Simulation summary

* Mo(110) (clean) vs. a-TiO2 (4.1 OH nm⁻²), initial uptake of MoCl5 after the inhibitor butanal (100 Pa; a full layer wherever it stays), precursor at 10 Pa: transition-state theory on r2SCAN+rVV10 (no better than guessing on published processes) (remark: this method missed its lab check on sticking probabilities; first steps on ideal surfaces, not a film's selectivity; one patch of a glass that a learned potential made; this approach missed its lab check on selectivity; uptake on Mo(110) is rough; uptake on TiO2 is rough) log10 of the uptake rate on Mo(110) over that on TiO2 (250 °C) -0.6